According to rev-vdW-DF2, LiO8 (lithium oxide) (Cm, #8) (at 3 GPa) has a computed band-gap energy of 0.00 eV. At the r²SCAN+SOC level, TiPt6Si4 (titanium platinum silicide) (P-6m2, #187) shows a computed band-gap energy of 0.00 eV.